{"compound": "Y₂Fe₃Ge₅", "space_group": "Ibam", "method": "PBE", "total magnetic moment per atom [μB per atom]": 0.2}
{"compound": "MoVS₄", "space_group": "P3̄m1", "system": "+0.5% uniaxial strain along [1-100]", "method": "PBE+D3(BJ)", "total magnetic moment per atom [μB per atom]": 0.1}
{"compound": "CoFe", "space_group": "Cmm2", "system": "+4.5% biaxial strain in the (010) plane", "method": "WC", "total magnetic moment per atom [μB per atom]": 2.2, "experiment": "unstrained CoFe (Pm-3m): saturation moment per atom 2.42 μB (ordered alloy)"}
{"compound": "Co8Si3Ge", "space_group": "Pm", "system": "spins alternating (010) planes", "method": "r2SCAN", "total magnetic moment per atom [μB per atom]": 0.0}
{"compound": "CrVCN", "space_group": "P4/mmm", "system": "on the lattice of CrTiCN", "method": "LAK", "total magnetic moment per atom [μB per atom]": 0.4}
{"compound": "CdMnSe₂", "space_group": "Cm", "system": "+0.8% biaxial strain in the (010) plane", "method": "PBEsol", "total magnetic moment per atom [μB per atom]": 0.0}
{"compound": "MgFeO2", "space_group": "P4/mmm", "method": "PBEsol", "total magnetic moment per atom [μB per atom]": 0.7}
{"compound": "Co₄OsN₄", "space_group": "P4̄3m", "system": "on the lattice of Mg4OsN4", "method": "PBE", "remark": "doubtful", "total magnetic moment per atom [μB per atom]": 0.8}
{"compound": "Mg7Gd13Co4", "space_group": "R3m", "method": "PBE+U", "total magnetic moment per atom [μB per atom]": 4.1}
{"compound": "FeNiAs₈", "space_group": "C2/c", "method": "PBE", "total magnetic moment per atom [μB per atom]": 0.0}
{"compound": "Ca₃FeN₃", "space_group": "P6₃/m", "system": "+1% biaxial strain in the (0001) plane, other dimensions held", "method": "PBEsol", "total magnetic moment per atom [μB per atom]": 0.0}
{"compound": "Na₃Fe₃TiO₈", "space_group": "P2/m", "method": "r2SCAN", "total magnetic moment per atom [μB per atom]": 0.3}
{"compound": "Na₂InCrO₄", "space_group": "C2/m", "system": "+1.5% biaxial strain in the (001) plane", "method": "r2SCAN", "total magnetic moment per atom [μB per atom]": 0.4}
{"compound": "Li₄NiZnSi₂", "space_group": "P3̄m1", "method": "PBE", "total magnetic moment per atom [μB per atom]": 0.0}
{"compound": "CoSn₂As₂O₁₀", "space_group": "P2₁/c", "method": "r2SCAN", "total magnetic moment per atom [μB per atom]": 0.2}
{"compound": "RuRhCo₂", "space_group": "Cm", "system": "+2% biaxial strain in the (010) plane, other dimensions held", "method": "PBEsol", "total magnetic moment per atom [μB per atom]": 0.8}
{"compound": "Sr₃Ni₂WO₉", "space_group": "P3̄m1", "method": "r2SCAN", "total magnetic moment per atom [μB per atom]": 0.1}
{"compound": "Sr₂MnO₄", "space_group": "I4/mmm", "system": "at 6 GPa", "method": "r2SCAN+rVV10", "total magnetic moment per atom [μB per atom]": 0.4}
{"compound": "CrTiCN", "space_group": "Cm", "system": "+1% biaxial strain in the (001) plane", "method": "PBEsol", "total magnetic moment per atom [μB per atom]": 0.0}
{"compound": "Mn2P", "space_group": "P-62m", "system": "spins ferromagnetic", "method": "WC", "total magnetic moment per atom [μB per atom]": 1.1}
{"compound": "MnBr₂", "space_group": "C2/m", "system": "+3% shear strain between [010] and [001]", "method": "LDA", "total magnetic moment per atom [μB per atom]": 0.0}
{"compound": "Ge₂VSbTe₅", "space_group": "P3m1", "method": "HSE06", "total magnetic moment per atom [μB per atom]": 0.2}
{"compound": "Co₂InSb", "space_group": "P2₁", "method": "PBE", "total magnetic moment per atom [μB per atom]": 0.4}
{"compound": "Ni₉Al₂Ge", "space_group": "P4/mmm", "system": "+0.75% biaxial strain in the (100) plane", "method": "r2SCAN", "total magnetic moment per atom [μB per atom]": 0.2}